Computed values

Formula  Symmetry  Functional  Result  measured
orthorhombic LuCuO2  Pnma  r2SCAN  volumetric mass density 8.59 g/cm^3; formation energy with respect to competing phases 60 meV atom⁻¹; energy of cohesion 6.02 eV per atom  -
trigonal RbErMgBr6  P312  r²SCAN+rVV10  volumetric mass density 3.97 g/cm^3; formation energy with respect to competing phases 20 meV atom⁻¹  -
orthorhombic Na2PbNiO4  Pbcm  r²SCAN+U  volumetric mass density 6.50 g/cm^3; formation energy with respect to competing phases 36 meV atom⁻¹  -
monoclinic Li6Pd5As  C2/m  r2SCAN  volumetric mass density 6.54 g/cm^3; formation energy with respect to competing phases 31 meV atom⁻¹; energy of cohesion 3.23 eV per atom; density of states at the Fermi energy 0.16 per eV per atom  -
cubic nickel digermanide  Fm-3m  r2SCAN  volumetric mass density 7.38 g/cm^3; formation energy with respect to competing phases 59 meV atom⁻¹; energy of cohesion 4.24 eV per atom; density of states at the Fermi energy 0.34 per eV per atom  -
monoclinic Ba3AlN3  C2/m  r2SCAN  volumetric mass density 5.87 g/cm^3; formation energy with respect to competing phases 80 meV atom⁻¹; energy of cohesion 4.30 eV per atom  -
tetragonal MgRhIn  I4mm  r2SCAN  volumetric mass density 7.74 g/cm^3; formation energy with respect to competing phases 81 meV atom⁻¹; energy of cohesion 3.62 eV per atom; density of states at the Fermi energy 0.36 per eV per atom  -
monoclinic Al3AsS3  Cm  r2SCAN  volumetric mass density 2.66 g/cm^3; formation energy with respect to competing phases 29 meV atom⁻¹; energy of cohesion 4.25 eV per atom  -
hexagonal yttrium orthoaluminate  -  r2SCAN  volumetric mass density 4.63 g/cm^3; formation energy with respect to competing phases 113 meV atom⁻¹; energy of cohesion 6.77 eV per atom  YAlO3 (orthorhombic, Pnma): density 5.35 g/cm³ (single crystal, undoped)
orthorhombic LiMg2FeO4  Pmn21  r²SCAN+U+rVV10  volumetric mass density 3.19 g/cm^3; formation energy with respect to competing phases 98 meV atom⁻¹  -
tetragonal Li2PdAu  P4/mmm  r2SCAN  volumetric mass density 9.35 g/cm^3; formation energy with respect to competing phases -10 meV atom⁻¹; energy of cohesion 3.17 eV per atom; density of states at the Fermi energy 0.24 per eV per atom  -
rhombohedral Nb8InSb  R-3m  r2SCAN  volumetric mass density 8.69 g/cm^3; formation energy with respect to competing phases 127 meV atom⁻¹; energy of cohesion 5.69 eV per atom; density of states at the Fermi energy 1.00 per eV per atom  -
cubic CsTlNi2Cr3O12  P213  r²SCAN+U  volumetric mass density 4.81 g/cm^3; formation energy with respect to competing phases -9 meV atom⁻¹  -
orthorhombic RuIr2  Pnma  HSE06  volumetric mass density 19.59 g/cm^3; formation energy with respect to competing phases 46 meV atom⁻¹  -
trigonal Cu3BN  P-3m1  r2SCAN  volumetric mass density 6.59 g/cm^3; formation energy with respect to competing phases 52 meV atom⁻¹; energy of cohesion 5.03 eV per atom; density of states at the Fermi energy 0.18 per eV per atom  -
Mg2CdAs2  I41/acd  r2SCAN  volumetric mass density 4.24 g/cm^3; formation energy with respect to competing phases 16 meV atom⁻¹; energy of cohesion 2.62 eV per atom  -
rhombohedral PtTe  R-3m  r2SCAN  volumetric mass density 10.81 g/cm^3; formation energy with respect to competing phases 149 meV atom⁻¹; density of states at the Fermi energy 0.51 per eV per atom  -
hexagonal La2Mn3Cu9P7  P-6  r2SCAN  volumetric mass density 6.58 g/cm^3; formation energy with respect to competing phases -20 meV atom⁻¹; energy of cohesion 4.22 eV per atom; density of states at the Fermi energy 0.07 per eV per atom  -
tetragonal InTa3Se2  P4/mmm  PBEsol  volumetric mass density 11.56 g/cm^3; formation energy with respect to competing phases 74 meV atom⁻¹; density of states at the Fermi energy 0.58 per eV per atom  -
Al2Si3C2  Imma  r2SCAN  volumetric mass density 2.82 g/cm^3; formation energy with respect to competing phases 663 meV atom⁻¹; energy of cohesion 4.71 eV per atom; density of states at the Fermi energy 0.29 per eV per atom  -
Na2Fe4CrV5O16  C2221  r²SCAN+U  volumetric mass density 4.60 g/cm^3; formation energy with respect to competing phases 23 meV atom⁻¹  -
trigonal DySi3O  P-3m1  r²SCAN+rVV10  volumetric mass density 4.79 g/cm^3; formation energy with respect to competing phases 12 meV atom⁻¹  -
Sc2O2S  P-3m1  r2SCAN  volumetric mass density 3.77 g/cm^3  -
L12 TiPt3  Pm-3m  r2SCAN  volumetric mass density 17.44 g/cm^3; formation energy with respect to competing phases -63 meV atom⁻¹; energy of cohesion 6.35 eV per atom; density of states at the Fermi energy 0.25 per eV per atom  -